Calculated properties

compound & space group & system & theory & result \\
\hline
monoclinic GeSi12C3 & Cm, #8 & B substituting for C (site 1 of 3), 1 of 6 replaced & PBEsol & density of states within about 0.4 eV of the Fermi level 0.121 states/eV per atom \\
La3Ga3Al & P-1 & neutral Al-on-Ga antisite (next to 1 Al and 1 Ga), 28-atom cell, from the pure elements & PBEsol & formation energy 0.57 eV \\